First-principles data

DFT (r2SCAN) predicts that the (401) surface of Bi10Mo3O24 (C2) has a γ$_{surf}$ of 0.5 J/m².